IrAl(110)/Pca2_1-Hf$_{0.5}$Zr$_{0.5}$O$_2$(001)/IrAl(110) heterostructure under short-circuit boundary conditions, idealized single-domain stack with sharp interfaces, ordered alloy film of 8 cation planes, its in-plane lattice imposed on IrAl (CsCl prototype), polarization taken as the change from cubic fluorite
functional: LDA on r2SCAN+rVV10 geometries
remark: not checked against measurements
electric field in the film perpendicular to the interfaces (positive in the polarisation direction): 1.6 MV/cm